DFT (LDA) predicts that the (11-20) surface of InGa2ScN4 (P3m1) (5.0 Å film) has an E_vac − E_VBM of 5.0 eV.
DFT-PBE predicts that ZrHfC2 (110) (#123) (9.4 Å film) has a workfunction of 4.0 eV.
DFT-PBE gives Sn2SSe (100) (#31) (6.2 Å film) an E_surf of 0.4 J m⁻².
DFT-HSE06 predicts that the (100) surface of Al2O3 (Pbcn) (7.1 Å film) has a calculated smallest direct gap of 5.603 eV. Measurements on bulk Al2O3 (hR10, R-3c) find a band gap of 8.7 eV (ceramic, >99% purity).
DFT-r2SCAN gives Al2GaAsSb2 (#44) a lattice parameter along the a axis of 4.255 Å, a cell length b of 12.74 Å, a lattice parameter c of 5.996 Å, a density of 4.518 g/cm³, a mean nearest-neighbour distance of 2.536 Å and a minimum interatomic distance of 2.462 Å.
DFT-PBE predicts that a Hf substitutional on Zr (11-fold site) in Bi2CuZr6 (#189) (16.7% Hf) has a density of states N(E) averaged over approximately EF ± 0.4 eV of 0.791 states/eV per atom.
DFT (LDA) gives the (001) surface of PdBiSb (P-1) (12.6 Å film) (remark: doubtful: it includes the strain energy of another functional's geometry) an E_surf of 0.5 J m⁻².
DFT-PBEsol predicts that BiSbSe3 (100) (#62) (11.6 Å film) has an E_vac − E_VBM of 5.2 eV.
DFT-PBEsol predicts that SnPbGe2Bi4Te10 (#1) has an average nearest-neighbor distance around Pb (CN = 6) of 3.171 Å.
DFT-PBEsol predicts that a neutral Ta monovacancy (8-fold site) in γ-pentatantalum trisilicide (32-atom cell, Ta-rich) has an E_form of 2.0 eV.
DFT-PBE predicts that Al2GaSbAs2 (100) (#119) (6.3 Å film) (remark: doubtful: the gap is so narrow that the bands may be crossed or inverted) has a calculated smallest direct gap of 0.488 eV.
DFT-PBEsol gives a Co substitutional on Fe in Ni3FeB4 (#6) (1 in 4) a density of states N(E) averaged over approximately EF ± 0.4 eV of 0.415 states/eV per atom, a spin polarisation of the electronic states near the Fermi level of -3.21 %, a net spin magnetisation per cell of 0.913 μB and a largest single-site spin moment (m_max) of 0.535 μB.
DFT-r2SCAN predicts that MgZnGe2O6 (R3) has a CBM effective mass of 0.30 m_0.
r2SCAN+rVV10 gives a neutral Se monovacancy (site 5 of 7) in GeBiSb3Se7 (#156) (36-atom cell, from the pure elements) an E_form of 1.5 eV.
r2SCAN+D3(BJ) predicts that a sheet of Hf3TiS8 (P2/m) (1 layer) has an enthalpy of formation of -1.7 eV atom⁻¹.
DFT-PBEsol predicts that GePbSi2C3Sn (#8) has a mean atomic volume of 16 Å³/atom.